formula  symmetry  theory  average on-site IFC (Ca) [N/m]  average on-site IFC (Ga) [N/m]  average on-site IFC (Rh) [N/m]  average on-site IFC (O) [N/m]
Ca2GaRhO5  Cmc21  r²SCAN  136  321  458  198